crystal	space group	case	functional	remark	isotropic ⁷³Ge hyperfine constant [MHz]	⁷³Ge anisotropic hf coupling A_aniso (A∥ = A_iso + 2A_aniso) [MHz]
zinc-blende SiGe	F-43m	S on Si's site, an ordered alloy, charge +1, spin 1/2, about Td symmetry, nucleus: Ge with 3 Si at 2.39 Å and 1 S at 2.51 Å, with the most spin, mean of 4 alike	r2SCAN on HSE06 geometries	the isotropic part lacks core polarization	-18.0	-6.00
α-quartz GeO2	P3121	Hf on Ge's site, charge +1, spin 1/2, about C1 symmetry, nucleus: Ge with 4 O at 1.72 to 1.74 Å, 4.33 Å from the atom with the most spin	HSE06 hybrid DFT	the isotropic part lacks core polarization	1.52	-0.04
diamond-cubic Ge	Fd-3m	interstitial Mn, at the measured lattice, charge +1, spin 2, about C3v symmetry, nucleus: Ge with 4 Ge at 2.43 to 2.51 Å and 1 Mn at 2.59 Å, 2.59 Å from the atom with the most spin, mean of 3 alike	r2SCAN on HSE06 geometries	the isotropic part lacks core polarization	0.80	0.61